With one-shot HSE06 on r²SCAN+rVV10 orbitals and geometries, we obtain for a free-standing (001) film of 6 cation layers cut from polar orthorhombic (Pca21) HfO2 (polar axis c, 1×2 cell, with 2 × (OH⁻ added on the positive face and H⁺ added on the negative face), doped with 1 Ba for Hf and 1 O vacancy per 52 Å² cell, dopants in the outermost cation layer at the polarization's positive face) (remark: the same calculation in r2SCAN+rVV10 missed its lab check; the doped film is only metastable with the dopants in the middle; includes a lasting rearrangement of the host with the dopants in the middle) a segregation energy from the film's middle (negative if favorable) of -2.345 eV per Ba.